First-principles data

PBEsol ΔSCF on HSE06 geometries predicts that an Al atom (bonded to 4 O at 1.76 to 1.95 Å and 1 Zr at 3.20 Å; 1.8 Å from the defect's centre; 1.0 Å into the amorphous Al2O3 from the interface) at an O vacancy (charge +1; spin moment 1 μB; 0.5 Å into the amorphous Al2O3 from the interface) in a stack of bilayer of a-ZrO2 on top of a-Al2O3 (remark: atoms' shifts narrowly missed their lab check; one small model of the interface; includes a move of the unpaired electrons, which photoemission may not show; the frozen core made Al's shifts 12% off in test molecules) has a final-state shift ΔEFS(Al 2p) vs. the mean line inside a-Al2O3 without the defect of -0.74 eV.